| formula | space group | case | functional | remark | result | observed |
|---|---|---|---|---|---|---|
| hexagonal lithium chloride (LiCl) | P6₃mc, #186 | pressure: 3 GPa | PBE | - | (V − V_0)/V_0 -9.416 % | - |
| rhombohedral Hf₃ZrN₄ | R3̄m, #166 | +2% biaxial strain parallel to (101̄0) | PBE | - | volume 12 A^3/atom | - |
| In3Ge2 | C2/m | - | PBE | without LO-TO splitting | highest-frequency Γ mode without LO–TO splitting 126 1/cm | - |
| Y2Ni8GaAl | Cmmm | -0.5% biaxial strain in the (010) plane | optB88-vdW | - | DOS within ~0.4 eV of E_F 0.638 states/eV per atom | - |
| monoclinic Hg₄SSe₃ | Cm, #8 | - | Stillinger-Weber (force field) | without LO-TO splitting | highest-frequency Γ mode without LO–TO splitting 331 1/cm | - |
| monoclinic Hf₃TiS₈ | P2/m, #10 | - | SevenNet-l3i5+D3(BJ) (machine-learned potential) | - | Voigt–Reuss–Hill shear modulus 30.62 GPa; Hill Young's modulus E_H 75.02 GPa; isotropic Poisson ratio (VRH) 0.225 | - |
| cubic monostrontium ruthenate | - | pressure: 7.5 GPa | r2SCAN | - | DOS within ~0.2 eV of E_F 0.231 states/eV per atom; spin polarization near E_F -64.87 %; max. atomic spin moment m_s 1.436 μ_B | SrRuO3 (perovskite, Pnma) at ambient pressure: ordered moment = 1.4 μB (for Ru, neutron diffraction) |
| orthorhombic NbWCN | Pmm2, #25 | under +1.5% shear between [001] and [010] | PBE | - | mean nearest-neighbour distance 2.195 angstrom; shortest Nb–X distance (X in the first shell) 2.241 angstrom; longest Nb–neighbour distance in the first coordination sphere 2.260 angstrom | - |
| orthorhombic SnSiO₄ | Cmmm, #65 | pressure: 3 GPa | PET-OMAD-S (machine-learned potential) | - | volume 10 A^3/atom | - |
| monoclinic ScInN₂ | C2/m, #12 | -1% biaxial strain parallel to (001) | LDA | - | electron effective mass 0.42 m₀ | - |
| cubic La₂TiFeO₆ | Fm3̄m, #225 | - | PET-OMat-S (machine-learned potential) | - | Voigt–Reuss–Hill shear modulus 74.60 GPa; Hill Young's modulus E_H 192.3 GPa; C11 275.1 GPa; C12 89.75 GPa; C44 64.49 GPa; isotropic Poisson ratio (VRH) 0.289 | - |
| hexagonal Cr₂PSb | P6̄m2, #187 | keeping the Cr₂PAs lattice | LDA | - | net magnetization 1.0 μ_B/atom | - |